DFT results

formula  symmetry  experiment  method  remark  energy of formation [eV per atom]
RbBiGeS4  P2_1/c  -  r2SCAN+rVV10, corrected for spin-orbit coupling  -  -0.72
α-lithium iridate  C2/m  -  RPBE  -  -1.26
potassium trimolybdate (K2Mo3O10)  C2/c  -  PBE+D3  -  -2.06
EuZn2P2  P-3m1  -  revPBE+D3  -  -0.75
half-Heusler MnPtSn  -  -  revPBE+D3  -  -0.24
delta-MoN  P63mc  MoN (phase not stated): formation enthalpy -17 kcal/mol, or -0.369 eV/atom  OFR2  -  -0.59
CaV2O6  C2/m  formation enthalpy -2329.3 kJ/mol (single crystal, 298 K)  PBE+U  it relaxed far from the starting structure  -2.72
cubic Sc2O3  Ia-3  formation enthalpy -1909 kJ/mol (cubic)  MS2  -  -3.69